First-principles data

Crystal  Case  Theory  Remark  ⟨ε^S⟩, static relative permittivity  Static dielectric constant along the long a axis at fixed strain  ε_22(0), electronic plus ionic, at fixed strain  Polar-axis (c) static dielectric constant, strain-clamped
La- and Nb-codoped o-ZrO2 (Pca2₁), La at 12.5% and Nb at 12.5% of the cation sublattice  zero external stress, random alloy modelled by one Zr24La4Nb4O64 SQS  DFT (PBEsol)  the polar phase is strongly distorted; linear only in small fields; functionals disagree widely  45.1  25.6  41.4  68.2